Computed values

Formula	Space group	Case	Theory	out-of-plane strain ε_⊥ for the (001) orientation [%]
tetragonal V2Sn	I4/mmm, no. 139	(001) plane strained biaxially by +3%	DFT-r2SCAN	-2.918
tetragonal NaLiRaSnSe4	I-4, no. 82	(001) plane strained biaxially by -0.8%	DFT-HSE06	0.830
chalcopyrite ZnSnAs2	-	(001) plane strained biaxially by -0.75%	DFT-HSE06	0.739
Mn6SiGeC2	I-42m	+2% biaxial strain in the (001) plane	DFT-r2SCAN	-0.760
Ta4Os2NiPdSn4	I-4	-1.5% biaxial strain in the (001) plane	DFT-HSE06	1.460
Y4Au3Zn	P4/mmm	-2% biaxial strain in the (001) plane	DFT-r2SCAN	2.164
tetragonal BaNb5O8	P4/m, no. 83	(001) plane strained biaxially by -0.75%	DFT-r2SCAN	0.221
tetragonal Sc2BC2	I4/mmm, no. 139	(001) plane strained biaxially by +1.5%	DFT-PBEsol	-0.249